Simulation summary

Crystal & Symmetry & Case & Theory & Remark & Result & experiment \\
\hline
AgF$_{4}$Pd & P2$_{1}$/c, #14 & - & r²SCAN & - & length of lattice vector a 5.863 Å; lattice constant b 5.217 Å; lattice constant c 5.846 Å & - \\
MnRh2Sb & I4/mmm & - & r²SCAN & - & length of lattice vector a 4.157 Å; lattice constant c 7.083 Å & - \\
InGa5Sb3As3 & Pmm2 & - & r²SCAN & - & length of lattice vector a 4.219 Å; lattice constant b 12.78 Å; lattice constant c 5.933 Å; D$_{calc}$ 5.469 g cm⁻³; average nearest-neighbor distance 2.540 Å; average distance from As to its 4 nearest neighbors 2.507 Å & - \\
In$_{2}$Mg$_{6}$N & Fm$\bar{3}$m, #225 & - & r²SCAN & - & length of lattice vector a 8.835 Å; D$_{calc}$ 3.751 g cm⁻³; average nearest-neighbor distance 2.370 Å; shortest interatomic contact 2.155 Å & - \\
Si3Ge2Sn & Cm & N substituting for Ge (next to 1 Ge, 1 Si and 2 Sn), 1 in 12 & r²SCAN & - & length of lattice vector a 13.22 Å; lattice constant b 3.968 Å; lattice constant c 5.677 Å; doped-site bond distance d$_{avg}$, averaged over the 4 nearest neighbours 2.167 Å; change in cell volume per atom -3.189 % & - \\
NiAgCu5 & I4mm & - & r²SCAN & - & length of lattice vector a 2.646 Å; lattice constant c 24.27 Å & - \\
PPb$_{6}$SnTe$_{6}$ & P1, #1 & far pair & r²SCAN & - & length of lattice vector a 10.11 Å; lattice constant b 10.14 Å; lattice constant c 10.29 Å; shortest P–P distance 7.845 Å & - \\
Rh3NiGa2 & P4/mmm & Ge substituting for Ga, 1 in 8 & GGA-PBEsol & - & length of lattice vector a 2.993 Å; lattice constant c 8.723 Å; doped-site bond distance d$_{avg}$, averaged over the 14 nearest neighbours 2.738 Å; change in cell volume per atom 0.164 % & - \\
In$_{2}$N$_{5}$Sc$_{2}$Y & R3m, #160 & silicon dopant on a nitrogen site ($\mathrm{Si_{N}}$) (next to 3 In and 3 Sc), 5% Si & r²SCAN & - & length of lattice vector a 3.335 Å; lattice constant c 40.66 Å; doped-site bond distance d$_{avg}$, averaged over the 6 nearest neighbours 2.499 Å; change in cell volume per atom 3.833 % & - \\
K$_{3}$NbSe$_{2}$Te$_{2}$ & Fmm2, #42 & arsenic dopant on a tellurium site ($\mathrm{As_{Te}}$), 1 in 8 & HSE & - & length of lattice vector a 10.77 Å; lattice constant b 12.73 Å; lattice constant c 8.622 Å; avg. dopant–NN distance 2.445 Å; change in cell volume per atom -0.554 % & - \\
CoNb$_{3}$S$_{6}$ & P6$_{3}$22, #182 & tin dopant on a cobalt site ($\mathrm{Sn_{Co}}$), 1 in 4 & r²SCAN & - & length of lattice vector a 5.777 Å; lattice constant c 12.37 Å; doped-site bond distance d$_{avg}$, averaged over the 6 nearest neighbours 2.833 Å; change in cell volume per atom 6.664 % & - \\
Pb$_{7}$S$_{5}$SeTe & Imm2, #44 & phosphorus dopant on a sulfur site ($\mathrm{P_{S}}$) (site 5 of 5), 20% P & r²SCAN & - & length of lattice vector a 4.245 Å; lattice constant b 6.027 Å; lattice constant c 30.81 Å; doped-site bond distance d$_{avg}$, averaged over the 6 nearest neighbours 2.939 Å; change in cell volume per atom -0.783 % & - \\
BiF$_{6}$Ni & R$\bar{3}$, #148 & lead dopant on a bismuth site ($\mathrm{Pb_{Bi}}$), 1 in 4 & r²SCAN & doubtful & length of lattice vector a 5.206 Å; lattice constant c 14.35 Å; change in cell volume per atom -3.112 % & - \\
Ti2PSb & P63/mmc & - & r²SCAN & - & length of lattice vector a 3.640 Å; lattice constant c 12.56 Å & - \\
Nb2AlC MAX phase & P63/mmc & Y substituting for Nb, 1 in 16 & r²SCAN & - & length of lattice vector a 3.128 Å; lattice constant c 14.05 Å; doped-site bond distance d$_{avg}$, averaged over the 3 nearest neighbours 2.374 Å; change in cell volume per atom 2.207 % & - \\
Cu3SbSe4 & I-42m & Co substituting for Sb, 1 in 4 & r²SCAN & - & length of lattice vector a 5.600 Å; lattice constant c 11.21 Å; doped-site bond distance d$_{avg}$, averaged over the 4 nearest neighbours 2.355 Å; change in cell volume per atom -2.966 % & - \\
BiMg$_{15}$ & P$\bar{6}$m2, #187 & indium dopant on a magnesium site ($\mathrm{In_{Mg}}$) (site 2 of 5), 1 in 30 & r²SCAN & - & length of lattice vector a 6.380 Å; lattice constant c 10.35 Å; doped-site bond distance d$_{avg}$, averaged over the 12 nearest neighbours 3.182 Å; change in cell volume per atom -0.194 % & - \\
CoGa$_{4}$RuSc$_{3}$ & P3, #143 & - & r²SCAN & - & length of lattice vector a 7.227 Å; lattice constant c 3.243 Å & - \\
Cu$_{9}$Hf$_{2}$Sc & C2/m, #12 & - & r²SCAN & - & length of lattice vector a 8.500 Å; lattice constant b 4.905 Å; lattice constant c 8.570 Å & - \\
ordered Zr$_{0.5}$Ti$_{0.5}$SeS & P2/m, #10 & - & r²SCAN+D3(BJ) & - & length of lattice vector a 6.248 Å; lattice constant b 3.609 Å; lattice constant c 11.86 Å; D$_{calc}$ 4.486 g cm⁻³; average nearest-neighbor distance 2.501 Å; lattice parameter β (conventional cell) 90.11 ° & - \\
GaNi$_{14}$Ta & P4/mmm, #123 & palladium dopant on a nickel site ($\mathrm{Pd_{Ni}}$) (site 1 of 5), 1 in 28 & r²SCAN & - & length of lattice vector a 5.030 Å; lattice constant c 7.080 Å; doped-site bond distance d$_{avg}$, averaged over the 12 nearest neighbours 2.545 Å; change in cell volume per atom 1.284 % & - \\
Ag$_{2}$Co$_{5}$Ni$_{3}$ & P3m1, #156 & - & GGA-PBEsol & - & length of lattice vector a 2.560 Å; lattice constant c 20.78 Å & - \\
AlNTi$_{2}$ & P6$_{3}$/mmc, #194 & - & r²SCAN & - & length of lattice vector a 2.978 Å; lattice constant c 13.61 Å; D$_{calc}$ 4.345 g cm⁻³; average nearest-neighbor distance 2.263 Å; shortest interatomic contact 2.077 Å & a = 2.989, c = 13.614 Å (211 MAX phase), density 4.3 g/cm³ (hexagonal H phase, calculated from lattice parameters) \\
LiBi & P4/mmm & Ge substituting for Bi, 1 in 16 & r²SCAN & doubtful: the k-mesh, or the interpolation on it, may be too coarse & length of lattice vector a 3.320 Å; lattice constant c 4.211 Å & - \\